Task: estimate the DD-r2SCANH with spin-orbit coupling result for orthorhombic BaAu<sub>2</sub>GeSe<sub>4</sub> (I222).
Answer: DD-r²SCANH direct–fundamental gap difference E<sub>g</sub>,dir − E<sub>g</sub> 0.00 eV

Q: What does r2SCAN+rVV10 with HSE06 band edges give for a Cu<sub>2</sub>SnTe<sub>3</sub>(010)/Ba<sub>2</sub>CaWO<sub>6</sub>(001) stack, fit 2 (remark: this method failed a lab check: a barrier's change between two metals on one substrate)?
A: The electron barrier height is 1.15 eV and the hole barrier height is 3.10 eV.